Calculated properties

We ran DFT (r2SCAN) on YPt2Sn (space group No. 194) and found that its E_form is -1.1 eV atom⁻¹.
When Ba2S (space group P4/nmm) is calculated with DFT (r2SCAN), the E_form is -1.6 eV atom⁻¹.
We ran DFT (r2SCAN) on Sn3(PO4)2 (space group P21/c) and found that its E_form is -2.0 eV atom⁻¹.
When NiTaO4 (space group No. 109) is calculated with DFT (r2SCAN), the E_form is -2.2 eV atom⁻¹.
We ran PBE0 on Ba4Hf3O10 (space group I4/mmm) and found that its E_form is -3.4 eV atom⁻¹.
When AgCO3 (space group No. 15) is calculated with DFT (r2SCAN), the E_form is -0.9 eV atom⁻¹.
When Co21B6Sb2 (space group No. 225) is calculated with DFT (r2SCAN), the E_form is -0.1 eV atom⁻¹.
When spinel MnSc2S4 is calculated with DFT (r2SCAN), the E_form is -1.9 eV atom⁻¹.
We ran r²SCAN+rVV10 on CuHgSeI (space group No. 33) and found that its E_form is -0.2 eV atom⁻¹.
Experiment gives CaSiO3 (phase not stated) a formation enthalpy of -1634.9 kJ/mol (single crystal, 298 K). When CaSiO3 (space group No. 166) is calculated with hybrid DFT (HSE06), the E_form is -2.9 eV atom⁻¹.
We ran HSEsol on Cu3TaTe3S (space group No. 160) and found that its E_form is -0.5 eV atom⁻¹.
When Ga2Si2O7 (space group No. 14) is calculated with hybrid DFT (HSE06), the E_form is -2.4 eV atom⁻¹.